When Y_Zr in c-zirconium(IV) nitride in I4̄3d, no. 220 (1 in 12) is calculated with PET-MAD-S 1.6 (machine-learned potential), the substitution energy is 0.9 eV.